Simulation summary

- tetragonal P42/nmc HfO2 with Y and Ta substituting 6.25% and 6.25% of the cations, respectively, epitaxially strained to the (001) plane of the polar phase at -2% biaxial strain, in its own lowest-energy orientation, single Hf28Y2Ta2O64 SQS: DFT-r2SCAN (remark: the same calculation in r2SCAN+rVV10 missed its lab check; the tetragonal cell is distorted, and is tetragonal only on average) total energy difference with respect to the Pca2_1 ferroelectric film 35.7 meV per formula unit